hexagonal SiC (4H, P6₃mc) containing 7.6×10²⁰ O atoms/cm³ in place of 1.56% of the Si atoms, periodic array of neutral dopants, site beside 4 C (hexagonal), at the undoped r2SCAN lattice, site symmetry m, no spin-orbit coupling | DFT-r2SCAN (remark: not checked against measurements; another form is close in energy, and other methods may prefer it) | theoretical mean energy of the lowest minority-spin impurity band in the gap above the valence band edge 1.59 eV | theoretical lower band edge of the lowest impurity band in the minority-spin channel inside the gap, above the valence-band top 1.40 eV | theoretical upper edge of the lowest minority-spin in-gap impurity band above the VBM 1.73 eV | occupancy f of the lowest minority-spin impurity band (IB) in the gap 0.0 % | fraction on O of the lowest minority-spin impurity band in the gap 9 % | percentage of the lowest-energy minority-spin dopant-induced gap band residing on atoms next to oxygen 45 %
crystalline InAlP₂ (P-4m2) with 3.4×10²⁰ cm⁻³ of C impurities at 3.12% In-site occupancy, ordered alloy, periodic array of neutral dopants, at the undoped r2SCAN lattice, site symmetry m, no spin-orbit coupling | TASK on r²SCAN geometries (remark: not checked against measurements; another form is close in energy, and other methods may prefer it) | theoretical mean energy of the lowest minority-spin impurity band in the gap above the valence band edge 1.63 eV | theoretical lower band edge of the lowest impurity band in the minority-spin channel inside the gap, above the valence-band top 1.54 eV | theoretical upper edge of the lowest minority-spin in-gap impurity band above the VBM 1.67 eV | occupancy f of the lowest minority-spin impurity band (IB) in the gap 0.0 % | fraction on C of the lowest minority-spin impurity band in the gap 37 % | percentage of the lowest-energy minority-spin dopant-induced gap band residing on atoms next to carbon 22 %
GaN (P63mc) with Ca on 2.78% of the Ga sites (1.2×10²¹ cm⁻³), periodic array of neutral dopants, at the undoped r2SCAN lattice, no spin-orbit coupling | HSE06 on r²SCAN geometries (remark: not checked against measurements; the valence band edge is ill-defined) | theoretical mean energy of the lowest minority-spin impurity band in the gap above the valence band edge 0.18 eV | theoretical lower band edge of the lowest impurity band in the minority-spin channel inside the gap, above the valence-band top 0.09 eV | theoretical upper edge of the lowest minority-spin in-gap impurity band above the VBM 0.46 eV | occupancy f of the lowest minority-spin impurity band (IB) in the gap 85 % | fraction on Ca of the lowest minority-spin impurity band in the gap 7 % | percentage of the lowest-energy minority-spin dopant-induced gap band residing on atoms next to calcium 49 %
heavily Mg-doped 4H-SiC (P6_3mc) with 6.25% substitution on the Si sublattice (3.0×10²¹ cm⁻³), periodic array of neutral dopants, site beside 4 C (quasi-cubic), at the undoped r2SCAN lattice, site symmetry 3m, no spin-orbit coupling | HSE06 on r²SCAN geometries (remark: not checked against measurements; another form is close in energy, and other methods may prefer it; the valence band edge is ill-defined) | theoretical mean energy of the lowest minority-spin impurity band in the gap above the valence band edge 1.12 eV | theoretical lower band edge of the lowest impurity band in the minority-spin channel inside the gap, above the valence-band top 0.68 eV | theoretical upper edge of the lowest minority-spin in-gap impurity band above the VBM 2.18 eV | occupancy f of the lowest minority-spin impurity band (IB) in the gap 0.0 % | fraction on Mg of the lowest minority-spin impurity band in the gap 10 % | percentage of the lowest-energy minority-spin dopant-induced gap band residing on atoms next to magnesium 62 %